According to RPBE-D3//r²SCAN+rVV10, BuOH adsorbed on hydroxylated monoclinic HfO2(-111), with 2.3 terminal OH and 2.3 bridging OH per nm² (molecularly adsorbed at 0.76 per nm²) (remark: not checked against measurements) has an adsorption energy (negative if bound) of -1.29 eV. At the r²SCAN+rVV10 level, N₂ on the clean bixbyite Y₂O₃(111) surface (molecularly adsorbed at 0.52 per nm²) shows an adsorption energy (negative if bound) of -0.30 eV. According to RPBE//rev-vdW-DF2, the SiH₃OH/Mo(110) adsorption system (remark: the same calculation in rev-vdW-DF2 missed its lab check; some starts fell apart, so it may be short-lived) has an adsorption energy E_ads (negative = bound) of -1.91 eV and a formation energy relative to H₂O(g), SiH₄(g) and H₂(g) of -2.42 eV. At the r²SCAN+rVV10 level, hexafluoroacetylacetone (enol) adsorbed on β-Si3N4(0001) with 6.0 NH2 and 6.0 NH per nm² (molecularly adsorbed at 0.67 per nm²) (remark: not checked against measurements; at best metastable, as a reacted form is lower in r2SCAN+rVV10) shows an adsorption energy (negative if bound) of -0.63 eV.